Simulation summary

Calculations on La2YAg6Al6 (Fmmm) with r²SCAN+D3(BJ)-ATM (remark: doubtful: it includes the strain energy of another functional's geometry) yield a ΔH_mix relative to YAg₂Al₂ (I4/mmm) and LaAg₂Al₂ (I4/mmm) of 0.773 meV/atom.